Calculated properties

interstitial N at the coincidence interface of C54 TiSi2(001) with N-terminated wurtzite AlN(000-1), most stable interstitial site, one solute atom per 0.79 nm², matched at 4:9 surface cells, rotated by 0.1°, AlN strained by 2.5% and 1.9%, with a the shortest axis and c the longest by r2SCAN (remark: not checked against measurements; an idealized interface, with no sites tried inside the AlN) => segregation energy relative to an interstitial site in bulk TiSi2 (negative = favourable) -2.11 eV